Computed values

Formula & Case & Functional & Remark & Mixing energy relative to isostructural BiSbSeTe$_{2}$ and BiAsSeTe$_{2}$ sheets [meV per atom] \\
\hline
Bi$_{3}$SbAs$_{2}$Se$_{3}$Te$_{6}$ & 2D sheet & rVV10 & doubtful: it includes the strain energy of another functional's geometry & 6.915 \\